compound & space group & theory & theoretical band gap [eV] \\
\hline
indium aluminum phosphide (In$_{2}$AlP$_{3}$) & P6$_{3}$mc & HSEsol & 1.91 \\